formula; space group; method; result
EuV₂PoO₈; I-4m2; DFT-r2SCAN; saturation magnetisation μ_0M_s 0.49 T
RaEuSi4N7; P63mc; DFT-r2SCAN; saturation magnetisation μ_0M_s 0.43 T
K₃Li₂ScF₉; P-3m1; DFT-r2SCAN; "saturation magnetisation μ_0M_s 0.059 T; spin polarization of the density of states at the Fermi level -100 %"
SrTiAsF; P4/nmm; DFT-r2SCAN; "saturation magnetisation μ_0M_s 0.24 T; spin polarization of the density of states at the Fermi level -45 %"
Ba₂Cu₃O₄Cl₂; I4/mmm; DFT-r2SCAN; "saturation magnetisation μ_0M_s 0.052 T; spin polarization of the density of states at the Fermi level 51 %"
NaCaCeBr₆; P-31c; r2SCAN+U; saturation magnetisation μ_0M_s 0.038 T
TiVSn4; I4/mcm; DFT-r2SCAN; "saturation magnetisation μ_0M_s 0.069 T; spin polarization of the density of states at the Fermi level -56 %"
Fr₂NaEuI₆; Fm-3m; r2SCAN+rVV10; "saturation magnetisation μ_0M_s 0.15 T; spin polarization of the density of states at the Fermi level 78 %"